First-principles data

Compound, Symmetry, System, Method, Result, lab value
monoclinic Fe2Pd2PtAl, "P2/m, no. 10", -, r2SCAN, largest atom-resolved magnetic moment 3.23 Bohr magnetons; magnetisation μ0M 0.00 T; absolute DOS spin polarization at EF 0.00 %; energy of the lowest non-ferromagnetic order relative to the ferromagnetic state -26 meV per magnetic atom, -
orthorhombic Y2Al25N27, "Imm2, no. 44", -, r2SCAN, ρ 3.46 g/cc; energy relative to competing phases 120 meV atom⁻¹; cohesion energy 5.75 eV per atom, -
ScCo2Si2, P4/nmm, -, r2SCAN, ρ 5.44 g/cc; cohesion energy 5.21 eV per atom; electronic DOS g(EF) 0.689 per eV per atom, -
Sr5O4(O2), C2/m, -, HSEsol, computed minimum direct energy gap 4.69 eV; ρ 5.07 g/cc; energy relative to competing phases 34 meV atom⁻¹, -
Mg3CdBeTe5, P21, -, HSE06, computed minimum direct energy gap 3.06 eV; computed E_gap with SO coupling 2.77 eV, -
cubic ordered Hg0.75Zn0.25Te, "P-43m, no. 215", -, r²SCAN+rVV10, ρ 7.42 g/cc; energy relative to competing phases 7 meV atom⁻¹; cohesion energy 1.99 eV per atom, -
In8As6Te3, P31m, -, r²SCAN+rVV10, K0 43 GPa, -
(211)-oriented cubic LiThCu4 surface, "F-43m, no. 216", -, r2SCAN, surface formation energy 1.4 J m⁻², -
(111)-oriented cubic Li2NiGe surface, "F-43m, no. 216", spin-paired calculation, r2SCAN, surface formation energy 0.8 J m⁻², -
L12 triiron aluminide, -, -, r2SCAN, largest atom-resolved magnetic moment 2.58 Bohr magnetons; magnetisation μ0M 1.74 T; absolute DOS spin polarization at EF 48 %; energy of the lowest non-ferromagnetic order relative to the ferromagnetic state 136 meV per magnetic atom, "Fe3Al (Fm-3m): ordered moment 1.46 μB (for Fe, Fe II site, average), saturation magnetisation 1.1 T (293 K)"
rhombohedral ScZrC, "R3, no. 146", -, r2SCAN, cell volume per atom 17 A^3/atom, -
orthorhombic ZnBeS2, "Pca2_1, no. 29", -, HISS, computed bandgap energy Eg from HISS 4.89 eV; computed HISS minimum direct gap minus fundamental gap 0.00 eV, -